First-principles data

BaZnTi2N4 (space group P6122) was studied in r2SCAN, where its net magnetic moment equals 0.00 μB/atom. Experimentally, Co2NbSn (L2_1, Fm-3m) has a saturation moment per atom of 0.13 μB. Co2NbSn (space group I4/mmm) was studied in PBEsol (remark: the magnetic order is undecided), where its net magnetic moment equals 0.00 μB/atom.